Simulation summary

| crystal | space group | case | theory | result | observed |
|---|---|---|---|---|---|
| (111)-oriented NiBe3 surface | #221 | without spin polarization | DFT-r2SCAN | workfunction 5.15 eV | - |
| Ag3In2AlO6 | C2/m | - | DFT-HSE06 | theoretical bandgap 2.03 eV | - |
| (001)-oriented zinc oxide surface | #62 | - | r²SCAN+rVV10 | surface energy σ 0.83 J/m2 | - |
| Ag3TaTe4 | P-43m | - | DFT-r2SCAN | density ρ 6.29 g/cm3; energy above the lowest-energy combination of other phases -51 meV atom⁻¹; cohesive energy of the solid 3.48 eV per atom | - |
| In3SiO6 | Cmc21 | - | DFT-r2SCAN | density ρ 6.21 g/cm3; energy above the lowest-energy combination of other phases 151 meV atom⁻¹; cohesive energy of the solid 4.89 eV per atom; N(EF) 0.12 per eV per atom | - |
| MgGa2Se2Br2 | #166 | - | r²SCAN+rVV10 | shear modulus 16 GPa; elastic modulus 40 GPa | - |
| LiAlTa2O5 | P-6c2 | - | DFT-r2SCAN | cell volume per atom 10.4 Å³ per atom | - |
| SrCeCu2O4 | #10 | temperature: 300, grain: 50 | Boltzmann equation in the hybrid HSE06 | HSE06-BTE ⟨κl⟩ at 300 K 12.17 W/m·K; HSE06 Boltzmann-transport lattice thermal conductivity κl along the poorest-conducting direction at 300 K 9.00 W/m·K; κL anisotropy (max/min) at 300 K from the HSE06 phonon BTE 1.99; average fractional linewidth Γ/ω at T = 300 K from the HSE06 phonon BTE 2.16 %; proportion of lattice thermal conductivity due to interband phonon tunnelling at 300 K (Boltzmann transport, HSE06) 1.48 %; directionally averaged HSE06 κL at 300 K with 50 nm grains 4.9 W/m·K | - |
| Mg4MnO5 | #166 | temperature: 300, grain: 20 | Boltzmann equation in PET-OMat, on a structure that the potential relaxed and DFT didn't | coherence fraction κC/κL at 300 K (MLIP, BTE) 4.47 %; four-phonon scattering rate normalized to the total rate for heat-carrying phonons at 300 K (BTE with MLP force constants) 9.1 %; MLIP-BTE mean free path Λ50 at 50% thermal conductivity accumulation at 300 K 13.3 nm; phonon thermal conductivity along a at 300 K from the BTE with MLIP force constants 17.66 W/m·K; κph,b (300 K, MLIP + BTE) 17.66 W/m·K; lattice thermal conductivity along [001] at 300 K obtained by solving the BTE with MLIP force constants 10.67 W/m·K | - |
| CaF2-type cobalt disilicide | - | - | DFT-r2SCAN | fraction of the positive contribution to thermal expansion canceled by modes with negative Grüneisen parameters at 300 K (r2SCAN) 0.00 %; mean linear thermal expansion coefficient at 300 K within the full quasi-harmonic approximation (r2SCAN) 8.5 ppm/K; estimated high-temperature product of volumetric thermal expansion coefficient and isothermal bulk modulus (r2SCAN) 5.51 MPa/K | linear thermal expansion coefficient 10.14 10⁻⁶/K |
| (101)-oriented Gd2FeOsB4 surface | #11 | - | DFT-r2SCAN | surface energy σ 1.55 J/m2 | - |
| actinium oxide | #12 | temperature: 300 | DFT-r2SCAN | c-axis lattice thermal conductivity at 300 K from the Boltzmann transport equation with r2SCAN 1.56 W/m·K | - |